First-principles data

Compound; System; Functional; Remark; Core-level Mo 3d5/2 binding energy (from the Fermi level, calibrated to one measured line) [eV]; Core-level Mo 3d5/2 binding-energy shift (relative to the substrate's own line) [eV]
Mo(110) (clean surface); "surface Mo atom (bonded to 10 Mo, and to Zn of the adsorbate; level with the adsorbate-free surface's top heavy atom; one of 4 alike) beside the adsorbed product of the step ZnEt* → Zn* + Et* (earlier: ZnEt2 dissociates at its bond to Et), coverage 0.89 per nm²"; RPBE ΔSCF on r2SCAN+rVV10 geometries; "its lab check passed, but had no case like this; the product may have lower forms"; 227.58; -0.32